Computed values

R-3m PtCoO2(11-20) on P63/mmc SrAgP(10-10), fit 2
functional: r2SCAN+rVV10 with HSE06 band edges
remark: this method failed a lab check: a barrier's change between two metals on one substrate
electron barrier: 1.28 eV
hole barrier: -0.340 eV

cubic TiW(100) [bcc (100)]/tetragonal HfSiO4(110) Schottky contact, lattice match 2
functional: r2SCAN+rVV10 with HSE06 band edges
remark: this method failed a lab check: a barrier's change between two metals on one substrate
electron barrier: 1.92 eV
hole barrier: 5.37 eV

Fm-3m TaN(100) on I4/mmm Ba2ZrO4(001), fit 2
functional: r2SCAN+rVV10 with HSE06 band edges
remark: this method failed a lab check: a barrier's change between two metals on one substrate
electron barrier: 0.287 eV
hole barrier: 4.32 eV

Pm-3m Ti3InN(110) on P63/mmc MoS2(0001)
functional: r2SCAN+rVV10 with HSE06 band edges
remark: this method failed a lab check: a barrier's change between two metals on one substrate
electron barrier: 0.706 eV
hole barrier: 0.740 eV

Zr on an InP(001) substrate
functional: r2SCAN with HSE06 band edges
remark: this method failed a lab check: a barrier's change between two contacts on one III–V crystal; this method failed a lab check: a barrier's change between two nitrides or other such compounds on Si or Ge
electron barrier: 0.317 eV
hole barrier: 1.02 eV

P42/mnm TaO2(100) on Cmc21 Si2N2O(010)
functional: r2SCAN+rVV10 with HSE06 band edges
remark: this method failed a lab check: a barrier's change between two metals on one substrate
electron barrier: 3.92 eV
hole barrier: 2.73 eV

cubic Cu(110)/cubic In2O3(110) Schottky contact
functional: r2SCAN+rVV10 with HSE06 band edges
remark: this method failed a lab check: a barrier's change between two metals on one substrate
electron barrier: -0.185 eV
hole barrier: 2.79 eV

GdSi on GaAs(110)
functional: r2SCAN with HSE06 band edges
remark: this method failed a lab check: a barrier's change between two contacts on one III–V crystal; this method failed a lab check: a barrier's change between two nitrides or other such compounds on Si or Ge; 4f levels left out
electron barrier: 0.326 eV
hole barrier: 0.899 eV

Bi(0001) on YVO4(110) (zircon structure)
functional: r2SCAN+rVV10 with HSE06 band edges
electron barrier: 0.389 eV

trigonal Ti6O(10-10)/orthorhombic CrSBr(001) Schottky contact
functional: r2SCAN+rVV10 with HSE06 band edges
remark: this method failed a lab check: a barrier's change between two metals on one substrate
electron barrier: 0.308 eV
hole barrier: 1.43 eV

hexagonal MoP(10-10)/tetragonal ZnF2(110) Schottky contact
functional: r2SCAN+rVV10 with HSE06 band edges
remark: this method failed a lab check: a barrier's change between two metals on one substrate
electron barrier: 1.44 eV
hole barrier: 4.72 eV

hexagonal Ti2AlN(0001)/cubic RbCaF3(110) Schottky contact
functional: r2SCAN+rVV10 with HSE06 band edges
remark: this method failed a lab check: a barrier's change between two metals on one substrate
electron barrier: 1.64 eV
hole barrier: 7.08 eV

interface between Os(0001) and InTaO4(010) (wolframite type)
functional: r2SCAN+rVV10 with HSE06 band edges
electron barrier: 1.73 eV

hexagonal TaS2(0001)/tetragonal HfSiO4(100) Schottky contact
functional: r2SCAN+rVV10 with HSE06 band edges
remark: this method failed a lab check: a barrier's change between two metals on one substrate
electron barrier: 4.45 eV
hole barrier: 2.84 eV

cubic Al(100)/rhombohedral CrI3(0001) Schottky contact
functional: r2SCAN+rVV10 with HSE06 band edges
remark: this method failed a lab check: a barrier's change between two metals on one substrate
electron barrier: 0.444 eV
hole barrier: 1.03 eV

Pmmn Ag3Sn(100) on F-43m BAs(111)B
functional: r2SCAN+rVV10 with HSE06 band edges
remark: this method failed a lab check: a barrier's change between two metals on one substrate
electron barrier: 1.55 eV
hole barrier: 0.201 eV

monoclinic CuAl(11-2)/orthorhombic Ca2SnO4(010) Schottky contact
functional: r2SCAN+rVV10 with HSE06 band edges
remark: this method failed a lab check: a barrier's change between two metals on one substrate
electron barrier: 1.38 eV
hole barrier: 3.09 eV

cubic TmTl(110)/monoclinic HfS3(001) Schottky contact
functional: r2SCAN+rVV10 with HSE06 band edges
remark: this method failed a lab check: a barrier's change between two metals on one substrate; 4f levels left out
electron barrier: 0.0825 eV
hole barrier: 1.86 eV

cubic HoRh(100)/orthorhombic SiB3(010) Schottky contact
functional: r2SCAN+rVV10 with HSE06 band edges
remark: this method failed a lab check: a barrier's change between two metals on one substrate; 4f levels left out
electron barrier: 0.596 eV
hole barrier: 1.59 eV

hexagonal Ti2AlN(0001)/cubic AlP(111)A Schottky contact
functional: r2SCAN+rVV10 with HSE06 band edges
remark: this method failed a lab check: a barrier's change between two metals on one substrate
electron barrier: 0.605 eV
hole barrier: 1.66 eV

interface between Cr(110) and YOF(0001) (rhombohedral oxyfluoride type)
functional: r2SCAN+rVV10 with HSE06 band edges
electron barrier: 2.25 eV

Pt(111) on Ga2O3(01−12) (corundum structure)
functional: r2SCAN+rVV10 with HSE06 band edges
electron barrier: 1.77 eV
experiment: Pt on Ga2O3 (β): Schottky barrier for electrons = 1.58 eV (single crystal, (010) face, 300 K, internal photoemission)

YAs on AlGaAs2(001)
functional: r2SCAN with HSE06 band edges
remark: this method failed a lab check: a barrier's change between two contacts on one III–V crystal; this method failed a lab check: a barrier's change between two nitrides or other such compounds on Si or Ge
electron barrier: 1.39 eV
hole barrier: 0.352 eV

monoclinic CuAl(001)/cubic Ag2O(110) Schottky contact
functional: r2SCAN+rVV10 with HSE06 band edges
remark: this method failed a lab check: a barrier's change between two metals on one substrate
electron barrier: 0.0187 eV
hole barrier: 1.01 eV